Simulation summary

When SrCs₂GeBr₆ (Fm3̄m, No. 225) is calculated with r²SCAN+rVV10 shifted to the HSE06 gap, the threshold energy for direct absorption of 10 per micrometer is 4.30 eV, the direct-transition absorption coefficient α(589 nm) is 0.00 per μm and the theoretical maximum power conversion efficiency of a 0.5 μm thick solar cell from direct absorption is 0.0 %.